Computed values

We ran DFT-r2SCAN on La3CuSnS7 [P63] and found that its ion-clamped dielectric constant is 6.78, its lattice contribution to the static dielectric constant is 9.55, its RI is 2.60, its birefringence Δn is 0.051, its R (below E_g) is 0.198 and its optical polarizability is 44.6 Å³ per formula unit.

When CoBiSr2O6 [I4/m] is calculated with r2SCAN+U and HSE06 (remark: has imaginary modes), the ion-clamped dielectric constant is 5.45, the RI is 2.33, the birefringence Δn is 0.187, the R (below E_g) is 0.160, the optical polarizability is 18.8 Å³ per formula unit and the maximum polar-mode LO frequency ω_LO is 710 cm^-1.

When IrCaF6 [R-3] is calculated with r2SCAN and HSE06, the ion-clamped dielectric constant is 2.28, the lattice contribution to the static dielectric constant is 2.52, the RI is 1.51, the birefringence Δn is 0.018, the R (below E_g) is 0.041 and the optical polarizability is 8.54 Å³ per formula unit.

When CuDyS2 [Pnma] is calculated with DFT-r2SCAN, the ion-clamped dielectric constant is 7.21, the lattice contribution to the static dielectric constant is 7.56, the RI is 2.69, the birefringence Δn is 0.180, the R (below E_g) is 0.209 and the optical polarizability is 13.3 Å³ per formula unit.